Calculated properties

hydroxylated monoclinic HfO2(-111), with 2.3 terminal OH, 2.3 bridging OH and 2.3 H2O per nm², C atom (bonded to 3 H and Si; one of 3 alike) of intact adsorbed SiMe3Cl, coverage 0.76 per nm² by PBEsol ΔSCF on r2SCAN+rVV10 geometries (remark: its lab check passed, but had no case like this) -> C 1s binding energy (referenced to the vacuum level of the adsorbate-free surface, calibrated to one measured line) 289.72 eV